Calculated properties

Pb2Ge5Se5Te2 in Imm2, no. 44 was studied in LAK (remark: doubtful: it includes the strain energy of another functional's geometry), where its ΔE_f equals -0.2 eV/atom.
Within AM05, Co6HfZr2Si6 in I4/mmm, no. 139 (remark: doubtful: it includes the strain energy of another functional's geometry) is found to have a ΔE_f of -0.9 eV/atom.
plutonium monobismuthide in Fm-3m, no. 225 was studied in MS-PBEl (remark: not the ground state; doubtful: it includes the strain energy of another functional's geometry), where its ΔE_f equals -0.4 eV/atom. Measurements on PuBi (Fm-3m) find a formation enthalpy of -117 kJ/mol (298 K).
Pt8Pd in I4/mmm, no. 139 was studied in DFT-HSE06 (remark: doubtful: it includes the strain energy of another functional's geometry), where its ΔE_f equals 0.0 eV/atom.
Within DFT-HSE06, α-PbO2-type germanium dioxide is found to have a ΔE_f of -1.7 eV/atom. In experiments on GeO2 (phase not stated), the formation enthalpy is -538 kJ/mol (298 K).
CaZn2AlSi in Imm2, no. 44 was studied in DFT-PBEsol, where its ΔE_f equals -0.3 eV/atom.
AgRh3NiPt4 in Fmm2, no. 42 was studied in DFT-HSE06 (remark: doubtful), where its ΔE_f equals 0.0 eV/atom.
La2Ru5Si4 in Fmmm was studied in OFR2 (remark: doubtful: it includes the strain energy of another functional's geometry), where its ΔE_f equals -0.8 eV/atom.
Within SCAN+rVV10, MgAg2SiSSe3 in Cm (remark: doubtful: it includes the strain energy of another functional's geometry) is found to have a ΔE_f of -0.6 eV/atom.
Within DFT-HSE06, Hg6SeSTe4 in Cm, no. 8 is found to have a ΔE_f of -0.3 eV/atom.
AuCuGe4P4 in P2/c, no. 13 was studied in GAM, where its ΔE_f equals 0.3 eV/atom.
Ni8CuAu in C2/m, no. 12 was studied in DFT-PBEsol (remark: doubtful: it relaxed to a cell whose proportions differ from the given one's by over 8%), where its ΔE_f equals 0.1 eV/atom.